Simulation summary

Calculations on the marcasite-type osmium diphosphide (010) surface in Pnnm (film 11.8 angstroms in thickness) with LAK (remark: doubtful: it includes the strain energy of another functional's geometry) yield a surface energy of 1.67 J/m².
Calculations on a (11-20) slab of trigonal lanthanum oxyselenide (La2O2Se) in P-3m1 (film 8.1 angstroms in thickness) with PBE (remark: doubtful: it includes the strain energy of another functional's geometry) yield a surface energy of 0.78 J/m².
With LDA, we obtain for the zincblende cadmium telluride (110) surface in F-43m (film 13.6 angstroms in thickness) a surface energy of 0.35 J/m².
With PW91, we obtain for the (100) surface of YNi2Si2 in I4/mmm (6.0 Å film) (remark: doubtful: it includes the strain energy of another functional's geometry) a surface energy of 1.77 J/m².
With r2SCAN, we obtain for the Heusler Fe2SnTi (110) surface (film 6.3 angstroms in thickness) (remark: doubtful) a surface energy of 2.40 J/m².
Calculations on the orthorhombic Ge2HfNi (100) surface in Pmn21 (film 3.9 angstroms in thickness) with PET-OMat-S (machine-learned potential) yield a surface energy of 1.09 J/m².
With r2SCAN, we obtain for the (001) surface of HfZrO4 in P-421m (19.3 Å film) a surface energy of 1.93 J/m².
Calculations on the rocksalt yttrium nitride (110) surface in Fm-3m (film 10.3 angstroms in thickness) with LDA (remark: doubtful: it includes the strain energy of another functional's geometry) yield a surface energy of 2.39 J/m².
Calculations on the (11-20) surface of TiTaRu4Al2 in R-3m (8.6 Å film) with PET-OMAD-S (machine-learned potential) yield a surface energy of 2.75 J/m².
With PBEsol+SOC, we obtain for the rhombohedral bismuth (0001) surface in R-3m (film 11.6 angstroms in thickness) (remark: doubtful: it includes the strain energy of another functional's geometry) a surface energy of 0.26 J/m². Experimentally, Bi (phase not stated) has a mean surface energy of 0.55 J/m² (523 K).
Calculations on the wolframite-type indium tantalate (010) surface (film 11.6 angstroms in thickness) with SevenNet-0 (machine-learned potential) yield a surface energy of 0.68 J/m².
Calculations on the orthorhombic NiPdSi2 (010) surface in Pmn21 (film 5.4 angstroms in thickness) with SevenNet-l3i5 (machine-learned potential) yield a surface energy of 1.36 J/m².
With PET-MAD-S 1.6 (machine-learned potential), we obtain for a (10-11) slab of rhombohedral GST124 (GeSb2Te4) in R-3m (film 11.0 angstroms in thickness) a surface energy of 0.22 J/m².
Calculations on the monoclinic Al4GaN5 (100) surface in C2/m (film 16.8 angstroms in thickness) with PBE yield a surface energy of 3.85 J/m².
With PBEsol, we obtain for the trigonal AgAu3In (11-20) surface in P3m1 (film 4.6 angstroms in thickness) (remark: doubtful: it includes the strain energy of another functional's geometry) a surface energy of 0.88 J/m².
Calculations on the trigonal AsGaIn2P2 (11-20) surface in P3m1 (film 6.2 angstroms in thickness) with PBEsol yield a surface energy of 0.66 J/m².